Computed values

| formula | space group | system | method | CBM depth below vacuum [eV] |
|---|---|---|---|---|
| SiGe | Pmma | (1 0 0) facet, H-capped slab of thickness 3.9 Å | HSEsol | 2.61 |